Calculated properties

## Mg2B25 in P-4n2
DFT (r2SCAN) results
elastic stiffness constant C11: 491 GPa
elastic stiffness constant C12: 78.5 GPa
elastic stiffness constant C13: 49.2 GPa
elastic stiffness constant C33: 501 GPa
elastic stiffness constant C44: 174 GPa
elastic stiffness constant C66: 204 GPa

## AlPSeS3 in P1
DFT (r2SCAN) results
elastic stiffness constant C45: 0.6 GPa
elastic stiffness constant C46: 1.4 GPa
elastic stiffness constant C56: 0.7 GPa

## InZn6La2 in P-3m1
DFT (r2SCAN) results
elastic stiffness constant C11: 89.8 GPa
elastic stiffness constant C12: 53.1 GPa
elastic stiffness constant C13: 53.7 GPa
elastic stiffness constant C33: 110 GPa
elastic stiffness constant C44: 34.9 GPa
elastic stiffness constant C14: 15.7 GPa

## ScCd2SbO6 in R3
DFT (r2SCAN) results
elastic stiffness constant C11: 316 GPa
elastic stiffness constant C12: 146 GPa
elastic stiffness constant C13: 110 GPa
elastic stiffness constant C33: 203 GPa
elastic stiffness constant C44: 82.2 GPa
elastic stiffness constant C14: -6.4 GPa

## IrBaAs in P213
r2SCAN+rVV10 results
elastic stiffness constant C11: 119 GPa
elastic stiffness constant C12: 77.5 GPa
elastic stiffness constant C44: 34.9 GPa

## Hg2(H4TeO6)(H6TeO6)·2H2O in P-1
r2SCAN+rVV10 results
elastic stiffness constant C11: 35.6 GPa
elastic stiffness constant C12: 17.2 GPa
elastic stiffness constant C13: 17.5 GPa
elastic stiffness constant C22: 27.3 GPa
elastic stiffness constant C23: 15.6 GPa
elastic stiffness constant C33: 54.5 GPa

## Pd3La2Sb in P63/mmc
DFT (r2SCAN) results
elastic stiffness constant C11: 144 GPa
elastic stiffness constant C12: 122 GPa
elastic stiffness constant C13: 47.0 GPa
elastic stiffness constant C33: 108 GPa
elastic stiffness constant C44: 23.6 GPa

## beta-Li3PO4 in Pmn21
DFT (r2SCAN) results
elastic stiffness constant C44: 40.5 GPa
elastic stiffness constant C55: 51.3 GPa
elastic stiffness constant C66: 45.6 GPa

## Ir2Mg4LaCa in Amm2
DFT (r2SCAN) results
elastic stiffness constant C44: 29.8 GPa
elastic stiffness constant C55: 25.4 GPa
elastic stiffness constant C66: 46.4 GPa

## C4H14F2N2O10P2U2 in P-1
r2SCAN+rVV10 results
elastic stiffness constant C45: 3.9 GPa
elastic stiffness constant C46: -0.3 GPa
elastic stiffness constant C56: 0.0 GPa

## Ga2Zn2Ag5 in P-1
DFT (r2SCAN) results
elastic stiffness constant C45: -5.0 GPa
elastic stiffness constant C46: 6.3 GPa
elastic stiffness constant C56: -4.7 GPa

## UOBr4 in I4/m
r2SCAN+rVV10 results
elastic stiffness constant C16: -1.2 GPa

## Li2GeTeO6 in R3
DFT (r2SCAN) results
elastic stiffness constant C11: 281 GPa
elastic stiffness constant C12: 110 GPa
elastic stiffness constant C13: 16.2 GPa
elastic stiffness constant C33: 111 GPa
elastic stiffness constant C44: 12.4 GPa
elastic stiffness constant C14: 11.7 GPa

## Co3Fe4P6O24 in P-1
r2SCAN+U results
elastic stiffness constant C24: 1.0 GPa
elastic stiffness constant C25: -9.5 GPa
elastic stiffness constant C26: -0.8 GPa
elastic stiffness constant C34: -10.3 GPa
elastic stiffness constant C35: -8.5 GPa
elastic stiffness constant C36: -1.7 GPa

## VSF3 in P21/c
r2SCAN+U results
elastic stiffness constant C44: 23.7 GPa
elastic stiffness constant C55: 23.0 GPa
elastic stiffness constant C66: 20.6 GPa
elastic stiffness constant C15: 3.5 GPa
elastic stiffness constant C25: 7.8 GPa
elastic stiffness constant C35: -13.1 GPa

## La2Ru3Si in R-3m
DFT (r2SCAN) results
elastic stiffness constant C11: 191 GPa
elastic stiffness constant C12: 109 GPa
elastic stiffness constant C13: 105 GPa
elastic stiffness constant C33: 241 GPa
elastic stiffness constant C44: 26.4 GPa
elastic stiffness constant C14: -0.7 GPa

## BaPtInSn2 in Imm2
DFT (r2SCAN) results
elastic stiffness constant C44: 24.5 GPa
elastic stiffness constant C55: 28.6 GPa
elastic stiffness constant C66: 29.8 GPa

## Cd3(C4O4)2(OH)2 in C2/m
r2SCAN+rVV10 results
elastic stiffness constant C46: 8.5 GPa

## Lu5In3O in I4/mcm
DFT (r2SCAN) results
elastic stiffness constant C11: 138 GPa
elastic stiffness constant C12: 31.5 GPa
elastic stiffness constant C13: 47.6 GPa
elastic stiffness constant C33: 111 GPa
elastic stiffness constant C44: 62.7 GPa
elastic stiffness constant C66: 52.2 GPa

## AlTa3B8 in P6/mmm
DFT (r2SCAN) results
elastic stiffness constant C11: 597 GPa
elastic stiffness constant C12: 71.2 GPa
elastic stiffness constant C13: 167 GPa
elastic stiffness constant C33: 397 GPa
elastic stiffness constant C44: 116 GPa

## Zr5N2 in C2/c
DFT (r2SCAN) results
elastic stiffness constant C44: 102 GPa
elastic stiffness constant C55: 81.2 GPa
elastic stiffness constant C66: 76.8 GPa
elastic stiffness constant C15: -1.3 GPa
elastic stiffness constant C25: 10.8 GPa
elastic stiffness constant C35: -17.6 GPa

## Pt6Ga8Al in R-3
DFT (r2SCAN) results
elastic stiffness constant C15: 4.6 GPa

## Zn2IrMg in I4/mmm
DFT (r2SCAN) results
elastic stiffness constant C11: 165 GPa
elastic stiffness constant C12: 117 GPa
elastic stiffness constant C13: 123 GPa
elastic stiffness constant C33: 184 GPa
elastic stiffness constant C44: 87.4 GPa
elastic stiffness constant C66: 91.8 GPa

## BeLiSb in P63mc
DFT (r2SCAN) results
elastic stiffness constant C11: 133 GPa
elastic stiffness constant C12: 30.7 GPa
elastic stiffness constant C13: 17.8 GPa
elastic stiffness constant C33: 127 GPa
elastic stiffness constant C44: 47.0 GPa

## Rh2Mg5La in Immm
DFT (r2SCAN) results
elastic stiffness constant C44: 15.9 GPa
elastic stiffness constant C55: 23.1 GPa
elastic stiffness constant C66: 45.1 GPa

## Ga2RhSc3 in P4/mmm
DFT (r2SCAN) results
elastic stiffness constant C11: 126 GPa
elastic stiffness constant C12: 96.6 GPa
elastic stiffness constant C13: 86.5 GPa
elastic stiffness constant C33: 121 GPa
elastic stiffness constant C44: 65.4 GPa
elastic stiffness constant C66: 69.4 GPa

## Sc4PdZnGa2 in R-3m
DFT (r2SCAN) results
elastic stiffness constant C11: 168 GPa
elastic stiffness constant C12: 62.3 GPa
elastic stiffness constant C13: 48.9 GPa
elastic stiffness constant C33: 183 GPa
elastic stiffness constant C44: 41.1 GPa
elastic stiffness constant C14: -17.3 GPa

## Co2Sn13 in P-1
DFT (r2SCAN) results
elastic stiffness constant C44: 23.6 GPa
elastic stiffness constant C55: 21.8 GPa
elastic stiffness constant C66: 22.0 GPa
elastic stiffness constant C14: 2.4 GPa
elastic stiffness constant C15: -5.1 GPa
elastic stiffness constant C16: -6.2 GPa

## InAgNi in Cmcm
DFT (r2SCAN) results
elastic stiffness constant C44: 31.2 GPa
elastic stiffness constant C55: 58.8 GPa
elastic stiffness constant C66: 32.0 GPa

## HfMn in Fd-3m
DFT (r2SCAN) results
elastic stiffness constant C11: 210 GPa
elastic stiffness constant C12: 43.8 GPa
elastic stiffness constant C44: 70.0 GPa

## Nb3HfB4 in Pmm2
DFT (r2SCAN) results
elastic stiffness constant C11: 522 GPa
elastic stiffness constant C12: 147 GPa
elastic stiffness constant C13: 126 GPa
elastic stiffness constant C22: 476 GPa
elastic stiffness constant C23: 134 GPa
elastic stiffness constant C33: 459 GPa

## BiSc6As2P3 in C2/m
DFT (r2SCAN) results
elastic stiffness constant C46: -8.8 GPa